Task: estimate the TPSS result for CdIn$_2$S$_4$ (Aem2) (remark: doubtful: it includes the strain energy of another functional's geometry).
Answer: total-energy difference E − E(ordered I$\bar{4}$) 13.98 meV per atom

Q: What does DFT-PBEsol give for Cd$_2$SnGeAs$_4$ (Aem2)?
A: The total-energy difference E − E(ordered I$\bar{4}$) is 32.34 meV per atom.

Q: What does DFT (LDA) give for HgIn$_2$Te$_4$ (Ama2)?
A: The total-energy difference E − E(ordered I$\bar{4}$) is 14.82 meV per atom.

Q: What does PET-OMat-S (machine-learned potential) give for ZnGa$_2$Te$_4$ (Fmm2)?
A: The total-energy difference E − E(ordered I$\bar{4}$) is 5.425 meV per atom.

Task: estimate the PBE+D3(BJ) result for ZnIn$_2$Se$_4$ (Fmm2).
Answer: total-energy difference E − E(ordered I$\bar{4}$) 3.586 meV per atom

Q: What does DFT-PBEsol give for CdGa2Se4 (P1)?
A: The total-energy difference E − E(ordered I$\bar{4}$) is 28.79 meV per atom.

Task: estimate the SevenNet-l3i5+D3(BJ) (machine-learned potential) result for Sn$_2$Ge$_5$Si (Aem2).
Answer: total-energy difference E − E(ordered I$\bar{4}$) 3.015 meV per atom

Task: estimate the DFT-HSE06 result for CdSc$_2$S$_4$ (P1) (remark: doubtful: it includes the strain energy of another functional's geometry).
Answer: total-energy difference E − E(ordered I$\bar{4}$) 16.67 meV per atom

Task: estimate the DFT-PBEsol result for HgInGaTe$_4$ (Aem2).
Answer: total-energy difference E − E(ordered I$\bar{4}$) 15.33 meV per atom

Task: estimate the PET-MAD-S 1.6 (machine-learned potential) result for CdIn$_2$Se$_4$ (Fmm2).
Answer: total-energy difference E − E(ordered I$\bar{4}$) 3.382 meV per atom

Q: What does DFT-PBEsol give for ZnGa$_2$S$_4$ (Ama2)?
A: The total-energy difference E − E(ordered I$\bar{4}$) is 17.73 meV per atom.

Task: estimate the DFT-PBE result for Hg$_2$GeSe$_4$ (Fmm2) (remark: doubtful: it includes the strain energy of another functional's geometry).
Answer: total-energy difference E − E(ordered I$\bar{4}$) 4.898 meV per atom

Task: estimate the PET-OMat-S (machine-learned potential) result for AgCuIn$_2$Se$_4$ (Fmm2).
Answer: total-energy difference E − E(ordered I$\bar{4}$) -0.577 meV per atom

Q: What does AM05 give for Ag2CdGeSe4 (P1) (remark: doubtful: it includes the strain energy of another functional's geometry)?
A: The total-energy difference E − E(ordered I$\bar{4}$) is 8.886 meV per atom.

Task: estimate the DFT-PBE result for Cu$_2$InGaSe$_4$ (Ama2).
Answer: total-energy difference E − E(ordered I$\bar{4}$) 32.82 meV per atom

Task: estimate the LDA+U result for SrCaZrTiO$_6$ (P$\bar{4}$2c) (remark: doubtful: it includes the strain energy of another functional's geometry).
Answer: total-energy difference E − E(ordered I$\bar{4}$) 13.91 meV per atom